{"formula": "clean Re(0001) single-crystal surface", "case": "ordered monolayer of the amine C4H11N (R-NH2 → RNH2*, R = butyl), 5.08 molecules per nm², 1 per cell", "xc": "rev-vdW-DF2", "remark": "this kind of calculation missed its lab check; such tilts were far too large", "chain tilt angle from the surface normal [deg]": 22}
{"formula": "(2×1)-reconstructed Ge(100) surface with each dimer atom capped by a single H", "case": "gain peak (mostly the umbrella of CH3 bonded to C) in the infrared difference spectrum (after less before, reacting groups only, field normal to the surface, 20 cm-1 line width) of the step Ge-H* + Hf(NEtMe)4 → Ge-NEtMe* + HfH(NEtMe)3, 1.3 nm² cell", "xc": "r2SCAN+rVV10", "remark": "not checked against measurements; the product may have lower forms", "IR intensity gain per cell, expressed as a single line of equal peak height [km/mol]": 11}
{"formula": "Si(100)-(2×1) saturated with coadsorbed NH2 and H (one of each per dimer, NH2 in a same-side arrangement along the row)", "case": "etch step (*Si)2(*SiH)Si(NH2) + H2O(g) → (*Si)2Si(NH2)(OH) + *SiH2 (H2O breaking the Si-Si dimer bond), 1.18 nm² cell", "xc": "rev-vdW-DF2//r2SCAN+rVV10", "remark": "not checked against measurements", "pre-reaction adsorption energy (negative = favorable) [eV]": -0.52, "reaction energy ΔE_r (product relative to isolated reactants) [eV]": -0.90}
{"formula": "amorphous SiO2 with 4.1 OH/nm²", "case": "band of the O-H stretch of hydrogen-bonded OH bonded to Si (the higher in wavenumber of 2 such; one mode per cell) at the reacting site before the step O-H* + O-MoCl4* → (O)2MoCl3* + HCl (earlier: MoCl5 binds at O-H and loses Cl as HCl), 1.5 nm² cell", "xc": "PBEsol", "remark": "such values missed their lab check in r2SCAN+rVV10; one small patch, and a learned potential made the glass", "vibrational frequency in the harmonic approximation [1/cm]": 3513}
{"formula": "an O vacancy with added N near the interface of amorphous Al2O3 on amorphous InGaZnO4", "case": "1.5 Å into the amorphous InGaZnO4 from interface 1", "xc": "HISS", "remark": "one site in one model; a nearby site is lower; a lower state of another sort isn't counted; a lower structure may be missing; the passivant doesn't stay bonded at the defect; includes a wider rearrangement of the stack; its depth differs with its charge; not checked against measurements", "E_b(N) at E_F = E_V of a-InGaZnO4 (vs. free N atom, E_b > 0 means bound) [eV]": 9.68, "E_bind of N (isolated-atom reference, positive = stable against loss of the atom), E_F at mid-gap of amorphous InGaZnO4 [eV]": 4.35}
{"formula": "amorphous In-Ga-Zn oxide (In:Ga:Zn = 3:1:2)", "case": "O atom (bonded to 4 In; 3.81 Å from the defect) at an O vacancy (charge +2; the missing O was bonded to 1 In, 2 Ga and 1 Zn; nearest metals Zn at 2.2 Å, Ga at 2.3 Å, Ga at 2.4 Å, In at 2.5 Å and Zn at 3.4 Å)", "xc": "r2SCAN", "remark": "such values missed their lab check; a learned potential made the glass", "oxygen-17 quadrupolar coupling C_Q [MHz]": -2.19, "η_Q": 0.51}
{"formula": "(100) surface of Si0.5Ge0.5 in the 2×1 reconstruction with one H at each end of every dimer", "case": "etch step H2O2(g) → H2O (near the surface, with no covalent bond to it) + O (on a further Ge and a further Si), with the surface's Ge-Si parted (the first reaction of H2O2 near the Ge-Si dimer bond of (*Ge)(*Si)(*SiH)GeH), at a site with one Ge that starts bonded to H at 1.54, Si at 2.40, Si at 2.46 and Ge at 2.44 Å, 1.22 nm² cell", "xc": "r2SCAN+rVV10", "remark": "one random arrangement of the alloy", "ΔZPE‡ (relative to the adsorbed state) [eV]": -0.04, "ΔE_ZPE of the transition state vs. separated reactants [eV]": -0.02, "ZPE correction to the reactant adsorption energy [eV]": 0.02, "zero-point vibrational energy (ZPVE) contribution to the reaction energy from isolated reactants to product [eV]": 0.01}
{"formula": "MgZnO2(Pmc21):Nb_Mg 12.5%, 2.6×10²¹ cm⁻³", "case": "ordered alloy, periodic array of neutral dopants, at the undoped r2SCAN lattice, no spin-orbit coupling", "xc": "r2SCAN", "remark": "the same calculation in HSE06 missed its lab check", "E_F − E_V [eV]": 4.216, "doping-induced increase in optical bandgap [eV]": 1.574, "electron effective mass from the plasma frequency [m0]": 0.619, "unscreened free-carrier plasma energy [eV]": 2.43}
{"formula": "amorphous In-Ga-Zn oxide (In:Ga:Zn = 1:4:1)", "case": "In atom (bonded to 5 O; to 4 O without the defect; 3.30 Å from the defect) at interstitial H (charge +1; as a hydroxyl; nearest metals Ga at 2.4 Å, Ga at 2.6 Å, In at 2.6 Å, Zn at 2.8 Å and In at 3.3 Å)", "xc": "r2SCAN", "remark": "not checked against measurements; a learned potential made the glass; includes a lasting rearrangement of the glass; without the cell's charged background, about 0.2 eV higher per unit of positive charge; with the core hole its sign may differ", "initial-state indium 1s core-electron binding energy minus its mean value in the film without defects [eV]": 0.22, "initial-state In 1s core-level binding energy shift relative to the same atom in the defect-free structure [eV]": 0.01}
{"formula": "aqueous cleavage of the Si-Si bond of SiF3-SiH2CH3 (a cluster model of carbon-doped silicon) by F⁻", "case": "3 further explicit waters, etchant at 1 mol/L, associative path", "xc": "LC-ωPBE-D3(BJ)/SMD//B3LYP-D4", "remark": "this method missed its lab check; the change with temperature is unreliable", "log10 of the reaction rate per bond in 1/s from the Eyring equation at 80 °C with 1 M etchant": -3.6}
{"formula": "Sn_i in amorphous Pd80Si20", "case": "relaxed from the largest voids, mean over sites", "xc": "r2SCAN", "remark": "a learned potential made the glass", "Bader partial charge of tin at the transition state of the lowest-activation-energy hop [e]": 0.86, "Bader volume of Sn at the saddle point of the lowest-barrier hop [Å^3]": 16.1, "magnetic moment on Sn at the transition state for the lowest-energy-barrier hop [μ_B]": 0, "distance between Sn and the closest neighboring atom at the saddle point of the lowest-barrier jump [angstrom]": 2.52}
{"formula": "amorphous InGaZnO4 with 6.9 OH/nm²", "case": "band of the O-H stretch of hydrogen-bonded OH bonded to In and Zr (one mode per cell) at the reacting site before the step O-ZrCl3* + H2O → O-ZrCl2(OH)* + HCl (earlier: ZrCl4 binds at O-H and loses Cl as HCl), 1.2 nm² cell", "xc": "PBEsol", "remark": "one small patch, and a learned potential made the glass; other bonds also changed, which the equation doesn't show", "mean length of the bonds involved in the stretch [angstrom]": 1.094}
{"formula": "beta-Si3N4", "case": "defect pair of a phosphorus-for-silicon substitution and a vacant nitrogen site (P_Si–Va_N), on the N site with 3 Si neighbours at a mean 1.74 Å, net spin 0 μB at charge -2 and 1 μB at charge -3", "xc": "HSE06", "remark": "it has rearranged away from the named sites; such barriers missed their lab check, and real ones can be far lower", "height of the crossing point above the initial-state minimum in the configuration coordinate diagram, electron capture at q = -2 [eV]": 0.01, "electron capture barrier from Marcus theory (initial charge state -2) [eV]": 0.01}
{"formula": "gas-phase dissociative ionization e⁻ + Zr(OMe)4(NHMe2) → Zr(OMe)4⁺ + HNMe2 + 2 e⁻", "xc": "PBE0-D3(BJ)//ωB97X-D3(BJ)", "remark": "not checked against measurements", "reaction threshold energy from thermochemistry at 0 K [eV]": 9.47}
{"formula": "a-InGaO (In:Ga = 1:2)", "case": "O atom (of a hydroxyl; neighbours Ga at 1.85 Å (which has 4 O), In at 2.35 Å (6 O), In at 2.49 Å (6 O); H at 1.013 Å; 1.01 Å from the defect) at interstitial H (charge +1; as a hydroxyl; nearest metals Ga at 2.4 Å, In at 2.8 Å, Ga at 2.8 Å, In at 3.0 Å and Ga at 3.1 Å)", "xc": "r2SCAN", "remark": "not checked against measurements; a learned potential made the glass; without the cell's charged background, about 0.2 eV higher per unit of positive charge; with the core hole its sign may differ", "initial-state oxygen 1s core-electron binding energy minus its mean value in the film without defects [eV]": 0.85, "initial-state O 1s core-level binding energy shift relative to the same atom in the defect-free structure [eV]": 1.36}
{"formula": "wurtzite AlN", "sg": "P63mc", "case": "Be on Al's site next to Mg on Al's site, charge -1, spin 1/2, about Cs symmetry, nucleus: N with 1 Be at 1.85 Å and 3 Al at 1.87 to 1.88 Å, 2.77 Å from the atom with the most spin", "xc": "HSE06", "principal component of A(¹⁴N) with the smallest absolute value [MHz]": 6.53, "intermediate-magnitude principal value of the ¹⁴N hyperfine tensor [MHz]": 6.61, "¹⁴N HFC tensor principal value of greatest magnitude [MHz]": 26.2, "core-polarization contribution to the ¹⁴N isotropic hyperfine coupling constant [MHz]": -6.33}